Within r2SCAN on r2SCAN+rVV10 geometries, the adsorbed product of the step MoF6 → MoF5* + F* on bare (0001)-oriented ruthenium surface (coverage 0.99 per nm²) (remark: the product may have lower forms) is found to have an electron work function (EWF) with adsorbate of 5.63 eV.